When a sheet of MoTe2 is calculated with PBE, the valence band maximum below the vacuum level is 4.8 eV.
We ran PBE on a nanosheet of PbO (-0.5% biaxial strain in its plane) and found that its valence band maximum below the vacuum level is 4.6 eV.
We ran PBE on a sheet of AuHO2 (+1.5% uniaxial strain along a shortest lattice vector, other dimensions held) (remark: doubtful) and found that its valence band maximum below the vacuum level is 6.4 eV.
We ran LDA on a nanosheet of GeSc₂Te₄ and found that its valence band maximum below the vacuum level is 5.4 eV.
When a nanosheet of Hf₂S₃Se is calculated with HSE06, the valence band maximum below the vacuum level is 6.6 eV.
We ran PBE on a nanosheet of MgCaCl₄ and found that its valence band maximum below the vacuum level is 8.2 eV.
We ran LDA on a nanosheet of TiSSe (on the lattice of SnSSe) (remark: doubtful) and found that its valence band maximum below the vacuum level is 6.0 eV.
When a nanosheet of MoSe₂ (+2.25% biaxial strain in its plane) is calculated with LDA, the valence band maximum below the vacuum level is 5.7 eV.